glassy InGaZnO4, Ga atom (bonded to 4 O; 3.70 Å from the defect) at interstitial H (charge +1; as a hydroxyl; nearest metals In at 2.4 Å, In at 2.6 Å, Ga at 2.9 Å, In at 3.0 Å and Ga at 3.1 Å) | DFT (r2SCAN) (remark: not checked against measurements; a learned potential made the glass; without the cell's charged background, about 0.2 eV higher per unit of positive charge; with the core hole its sign may differ) | initial-state Ga 1s core-level shift (CLS) from the mean Ga binding energy in the defect-free film: 0.14 eV | Ga 1s binding energy shift in the initial-state approximation, relative to the same atom without the defect: 0.07 eV
amorphous In-Ga-Zn-O (In:Ga:Zn = 1:4:1), Ga atom (bonded to 4 O; 3.33 Å from the defect) at an O vacancy holding two H (charge +2; as one H on metal and a hydroxyl; the missing O was bonded to 1 In and 2 Ga; nearest metals Ga at 1.6 Å, Ga at 2.0 Å, In at 2.6 Å, Ga at 3.2 Å and Ga at 3.3 Å) | DFT (r2SCAN) (remark: not checked against measurements; a learned potential made the glass; without the cell's charged background, about 0.2 eV higher per unit of positive charge; with the core hole its sign may differ) | initial-state Ga 1s core-level shift (CLS) from the mean Ga binding energy in the defect-free film: -0.12 eV | Ga 1s binding energy shift in the initial-state approximation, relative to the same atom without the defect: -0.02 eV
amorphous In-Ga-Zn-O (In:Ga:Zn = 2:2:1), Ga atom (neighbours O at 1.88, 1.88, 1.88, 2.05 and 2.10 Å; nearest metal Zn at 2.95 Å), non-defective cell, melt-quench realization 2 | DFT (r2SCAN) (remark: not checked against measurements; a learned potential made the glass) | initial-state Ga 1s core-level shift (CLS) from the mean Ga binding energy in the defect-free film: 0.09 eV
amorphous Ga2O3, Ga atom (bonded to 4 O; to 5 O without the defect; 3.24 Å from the defect) at interstitial H (charge -1; as a hydroxyl; nearest metals Ga at 2.4 Å, Ga at 2.4 Å, Ga at 2.5 Å, Ga at 2.8 Å and Ga at 3.2 Å) | DFT (r2SCAN) (remark: not checked against measurements; a learned potential made the glass; metals trap two of the electrons, and in HSE06 such forms are almost never as stable as charge +1; includes a lasting rearrangement of the glass; without the cell's charged background, about 0.2 eV higher per unit of positive charge; with the core hole its sign may differ) | initial-state Ga 1s core-level shift (CLS) from the mean Ga binding energy in the defect-free film: -0.15 eV | Ga 1s binding energy shift in the initial-state approximation, relative to the same atom without the defect: 0.13 eV
amorphous In-Ga-Zn oxide (In:Ga:Zn = 1:2:1), Ga atom (bonded to 5 O; 2.51 Å from the defect) at interstitial H (charge -1; as a hydroxyl; nearest metals Ga at 2.5 Å, Ga at 2.6 Å, Zn at 2.6 Å, In at 2.8 Å and Ga at 2.8 Å) | DFT (r2SCAN) (remark: not checked against measurements; a learned potential made the glass; it may ionize in a larger cell; metals trap two of the electrons, and in HSE06 such forms are almost never as stable as charge +1; without the cell's charged background, about 0.2 eV higher per unit of positive charge; with the core hole its sign may differ) | initial-state Ga 1s core-level shift (CLS) from the mean Ga binding energy in the defect-free film: -0.01 eV | Ga 1s binding energy shift in the initial-state approximation, relative to the same atom without the defect: 0.07 eV
amorphous In-Ga-Zn oxide (In:Ga:Zn = 3:1:2), Ga atom (bonded to 4 O; 2.59 Å from the defect) at an O vacancy (charge +2; the missing O was bonded to 2 In and 1 Ga; nearest metals In at 2.3 Å, In at 2.4 Å, Ga at 2.6 Å, Zn at 3.4 Å and Ga at 3.5 Å) | DFT (r2SCAN) (remark: not checked against measurements; a learned potential made the glass; without the cell's charged background, about 0.2 eV higher per unit of positive charge; with the core hole its sign may differ) | initial-state Ga 1s core-level shift (CLS) from the mean Ga binding energy in the defect-free film: 0.39 eV | Ga 1s binding energy shift in the initial-state approximation, relative to the same atom without the defect: 0.31 eV
amorphous In-Ga oxide (In:Ga = 1:5), Ga atom (bonded to 5 O; 3.08 Å from the defect) at interstitial H (charge -1; as a hydroxyl; nearest metals Ga at 2.6 Å, Ga at 2.6 Å, In at 2.8 Å, Ga at 3.1 Å and Ga at 3.1 Å) | DFT (r2SCAN) (remark: not checked against measurements; a learned potential made the glass; metals trap two of the electrons, and in HSE06 such forms are almost never as stable as charge +1; without the cell's charged background, about 0.2 eV higher per unit of positive charge; with the core hole its sign may differ) | initial-state Ga 1s core-level shift (CLS) from the mean Ga binding energy in the defect-free film: -0.20 eV | Ga 1s binding energy shift in the initial-state approximation, relative to the same atom without the defect: 0.16 eV
amorphous In-Ga-Zn-O (In:Ga:Zn = 4:1:1), Ga atom (bonded to 4 O; to 5 O without the defect; 2.98 Å from the defect) at interstitial H (charge -1; as a hydroxyl; nearest metals Zn at 2.5 Å, In at 2.8 Å, In at 2.8 Å, Ga at 3.0 Å and Ga at 3.1 Å) | DFT (r2SCAN) (remark: not checked against measurements; a learned potential made the glass; it may ionize in a larger cell; metals trap two of the electrons, and in HSE06 such forms are almost never as stable as charge +1; without the cell's charged background, about 0.2 eV higher per unit of positive charge; with the core hole its sign may differ) | initial-state Ga 1s core-level shift (CLS) from the mean Ga binding energy in the defect-free film: 0.15 eV | Ga 1s binding energy shift in the initial-state approximation, relative to the same atom without the defect: 0.03 eV
amorphous In-Ga-Zn-O (In:Ga:Zn = 1:3:6), Ga atom (bonded to 4 O; to 5 O without the defect; 2.24 Å from the defect) at an O vacancy holding one H (charge -1; as H on metal; the missing O was bonded to 2 Ga and 2 Zn; nearest metals Ga at 1.8 Å, Ga at 2.2 Å, Zn at 2.4 Å, Zn at 2.6 Å and Zn at 2.9 Å) | DFT (r2SCAN) (remark: not checked against measurements; a learned potential made the glass; metals trap two of the electrons, and in HSE06 such forms are almost never as stable as charge +1; without the cell's charged background, about 0.2 eV higher per unit of positive charge; with the core hole its sign may differ) | initial-state Ga 1s core-level shift (CLS) from the mean Ga binding energy in the defect-free film: 0.25 eV | Ga 1s binding energy shift in the initial-state approximation, relative to the same atom without the defect: 0.15 eV
amorphous In-Ga-Zn oxide (In:Ga:Zn = 1:1:2), Ga atom (bonded to 4 O; 2.67 Å from the defect) at interstitial H (charge +1; as a hydroxyl; nearest metals Zn at 2.3 Å, Ga at 2.4 Å, Ga at 2.7 Å, Zn at 2.9 Å and Zn at 3.1 Å) | DFT (r2SCAN) (remark: not checked against measurements; a learned potential made the glass; includes a lasting rearrangement of the glass; without the cell's charged background, about 0.2 eV higher per unit of positive charge; with the core hole its sign may differ) | initial-state Ga 1s core-level shift (CLS) from the mean Ga binding energy in the defect-free film: 0.01 eV | Ga 1s binding energy shift in the initial-state approximation, relative to the same atom without the defect: -0.01 eV
a-InGaO (In:Ga = 1:1), Ga atom (bonded to 4 O; 3.69 Å from the defect) at an O vacancy (charge +2; the missing O was bonded to 4 In; nearest metals In at 2.1 Å, In at 2.2 Å, In at 2.5 Å, In at 2.7 Å and Ga at 3.7 Å) | DFT (r2SCAN) (remark: not checked against measurements; a learned potential made the glass; without the cell's charged background, about 0.2 eV higher per unit of positive charge; with the core hole its sign may differ) | initial-state Ga 1s core-level shift (CLS) from the mean Ga binding energy in the defect-free film: 0.10 eV | Ga 1s binding energy shift in the initial-state approximation, relative to the same atom without the defect: -0.09 eV
amorphous In-Ga-Zn-O (In:Ga:Zn = 1:3:2), Ga atom (bonded to 4 O; 3.47 Å from the defect) at interstitial H (charge -1; as a hydroxyl; nearest metals Zn at 2.4 Å, Zn at 2.5 Å, Zn at 2.8 Å, In at 2.9 Å and Ga at 2.9 Å) | DFT (r2SCAN) (remark: not checked against measurements; a learned potential made the glass; metals trap two of the electrons, and in HSE06 such forms are almost never as stable as charge +1; without the cell's charged background, about 0.2 eV higher per unit of positive charge; with the core hole its sign may differ) | initial-state Ga 1s core-level shift (CLS) from the mean Ga binding energy in the defect-free film: -0.18 eV | Ga 1s binding energy shift in the initial-state approximation, relative to the same atom without the defect: -0.03 eV
amorphous In-Ga-Zn-O (In:Ga:Zn = 2:1:2), Ga atom (bonded to 4 O; 2.31 Å from the defect) at an O vacancy holding one H (charge +1; as H on metal; the missing O was bonded to 2 Ga and 1 Zn; nearest metals Ga at 1.8 Å, Zn at 2.1 Å, Ga at 2.3 Å, Zn at 2.9 Å and In at 3.2 Å) | DFT (r2SCAN) (remark: not checked against measurements; a learned potential made the glass; without the cell's charged background, about 0.2 eV higher per unit of positive charge; with the core hole its sign may differ) | initial-state Ga 1s core-level shift (CLS) from the mean Ga binding energy in the defect-free film: 0.07 eV | Ga 1s binding energy shift in the initial-state approximation, relative to the same atom without the defect: 0.12 eV
a-InGaO (In:Ga = 1:2), Ga atom (neighbours O at 1.81, 1.85, 1.89 and 1.92 Å; nearest metal Ga at 3.08 Å; 2.67 Å from the defect) at interstitial H (charge +1; as a hydroxyl; nearest metals Ga at 2.5 Å, Ga at 2.6 Å, In at 2.7 Å, Ga at 2.7 Å and In at 2.9 Å) | DFT (r2SCAN) (remark: not checked against measurements; a learned potential made the glass; includes a lasting rearrangement of the glass; without the cell's charged background, about 0.2 eV higher per unit of positive charge; with the core hole its sign may differ) | initial-state Ga 1s core-level shift (CLS) from the mean Ga binding energy in the defect-free film: 0.37 eV | Ga 1s binding energy shift in the initial-state approximation, relative to the same atom without the defect: 0.48 eV
amorphous In-Ga-Zn oxide (In:Ga:Zn = 2:1:1), Ga atom (bonded to 4 O; 3.68 Å from the defect) at an O vacancy (charge +2; the missing O was bonded to 2 In and 1 Ga; nearest metals In at 2.2 Å, Ga at 2.7 Å, Zn at 2.7 Å, In at 2.7 Å and Zn at 3.0 Å) | DFT (r2SCAN) (remark: not checked against measurements; a learned potential made the glass; without the cell's charged background, about 0.2 eV higher per unit of positive charge; with the core hole its sign may differ) | initial-state Ga 1s core-level shift (CLS) from the mean Ga binding energy in the defect-free film: 0.49 eV | Ga 1s binding energy shift in the initial-state approximation, relative to the same atom without the defect: 0.26 eV